First-principles data

Q: What does r²SCAN give for Ba4TeO3 in Pm-3m, #221?
A: The volume is 28.8 Å³ per atom.

Q: What does GGA-PBEsol give for Cs2SnBrCl3I2 in Fmm2, #42?
A: The volume is 35.9 Å³ per atom.

Q: What does r²SCAN give for Y4AsSbBi2 in P2/m, #10 (fixed Sc4AsSbBi2 cell)?
A: The lowest zone-center optical phonon frequency (negative if imaginary) is 65.89 cm^-1.

Task: estimate the GGA-PBEsol result for ZrIrBi in F-43m.
Answer: bulk modulus B 148 GPa